1. gaseous RuO3F2⁻, doublet, anion of: difluorotrioxoruthenium: ωB97X-D3(BJ) shortest Ru-O distance (center to ligand) 1.672 Å, longest Ru-O distance (center to ligand) 1.697 Å, Ru-F distance (center to ligand) 1.956 Å, F-Ru-F angle 179 degrees, smallest F-Ru-O angle 89 degrees, largest F-Ru-O angle 90 degrees
2. gaseous Ru(thd)3, thd: 2,2,6,6-tetramethyl-3,5-heptanedionato: PBE0-D3(BJ) shortest Ru-O distance (centre to ligand) 1.986 Å, longest Ru-O distance (centre to ligand) 2.009 Å, intrinsic atomic orbital charge on the central Ru 1.27 e, Bader charge on the central Ru 1.72 e
3. gaseous RuO3⁻, doublet, anion of: ruthenium trioxide: ωB97X-D3(BJ) shortest Ru-O distance (center to ligand) 1.680 Å, longest Ru-O distance (center to ligand) 1.716 Å, smallest O-Ru-O angle 112 degrees, largest O-Ru-O angle 124 degrees
4. gaseous RuO3F2⁺, doublet, rearranged, cation of: difluorotrioxoruthenium: ωB97X-D3(BJ) shortest Ru-O distance 1.573 Å, shortest Ru-F distance 1.807 Å